First-principles data

Formula; Space group; Case; Theory; Result; measured
rhombohedral Mg₂AsBr; R3m, rhombohedral; -; PET-OMat-S+D3(BJ) (machine-learned potential); lowest zone-centre optic mode frequency (negative when imaginary) 42.58 cm-1; -
rhombohedral Bi₂RuFeO₆; R3, rhombohedral; -; MACE-MPA-0 (machine-learned potential); lowest zone-centre optic mode frequency (negative when imaginary) 75.13 cm-1; -
2H-SnS₂; -; +0.75% shear strain between [11-20] and [0001]; PBE+D3(BJ); lowest zone-centre optic mode frequency (negative when imaginary) 200.4 cm-1; -
monoclinic Li₈SrCdB₄O₁₂; P2/m, monoclinic; -; MACE-MPA-0 (machine-learned potential); lowest zone-centre optic mode frequency (negative when imaginary) 56.55 cm-1; -
trigonal ScCu₂GaO₄; P-3m1, trigonal; +3% biaxial strain in the (0001) plane, other dimensions held; DFT-PBE; lowest zone-centre optic mode frequency (negative when imaginary) 55.36 cm-1; -
tetragonal BaMo₂As₂; I4/mmm, tetragonal; -; SevenNet-l3i5 (machine-learned potential); lowest zone-centre optic mode frequency (negative when imaginary) 60.17 cm-1; -
CuAu-I ordered In₀.₅Ga₀.₅As; -; +3% uniaxial strain along [110]; PBE+D3(BJ); lowest zone-centre optic mode frequency (negative when imaginary) 54.83 cm-1; -
cubic YAg₃C; Pm-3m, cubic; -; MACE-MPA-0 (machine-learned potential); lowest zone-centre optic mode frequency (negative when imaginary) -97.04 cm-1; -
cubic Cd₂AuAg; Fm-3m, cubic; on the lattice of Mg2AuAg; DFT (LDA); lowest zone-centre optic mode frequency (negative when imaginary) 104.3 cm-1; -
hexagonal ordered GaTe₀.₅Se₀.₅; P-6m2, hexagonal; at 4 GPa; MACE-MPA-0+D3(BJ) (machine-learned potential); lowest zone-centre optic mode frequency (negative when imaginary) 24.54 cm-1; -
tetragonal PbTiO3; P4mm; +0.8% uniaxial strain along [110]; DFT-PBEsol; "lowest zone-centre optic mode frequency (negative when imaginary) 81.88 cm-1; mean electronic dielectric constant ε∞ 7.287; orientationally averaged refractive index in the long-wavelength limit 2.700"; "unstrained PbTiO3 (P4mm): electronic permittivity = 6.25; unstrained PbTiO3 (tetragonal, P4mm): refractive index = 2.75 (at 589 nm)"
hcp Cu; P63/mmc; -2.4% biaxial strain in the (11-20) plane; DFT-PBEsol; lowest zone-centre optic mode frequency (negative when imaginary) 112.3 cm-1; -
trigonal ordered Sn₀.₂Si₀.₈C; P3m1, trigonal; +0.8% biaxial strain in the (0001) plane; DFT-PBEsol; lowest zone-centre optic mode frequency (negative when imaginary) 102.7 cm-1; -
rhombohedral ordered InGa₀.₅Al₀.₅O₃; R3, rhombohedral; -; MACE-MPA-0 (machine-learned potential); lowest zone-centre optic mode frequency (negative when imaginary) 134.5 cm-1; -
BiNbN2Cl2; Cmmm; -; SevenNet-l3i5 (machine-learned potential); lowest zone-centre optic mode frequency (negative when imaginary) -253.8 cm-1; -
orthorhombic Fe₂IrPdNi₄; Pmmm, orthorhombic; -; PET-OMat-S (machine-learned potential); lowest zone-centre optic mode frequency (negative when imaginary) 112.9 cm-1; -